DFT results

## Ti<sub>2</sub>AlN [#194], Rh hopping between interstitial positions
DFT-r2SCAN results
transition-state rhodium magnetic moment: 0 Bohr magnetons
V<sub>rel</sub> (saddle point): 13.0 Å³
shortest Rh–Al separation in the transition-state geometry: 2.24 Å
shortest Rh–Ti separation in the transition-state geometry: 2.50 Å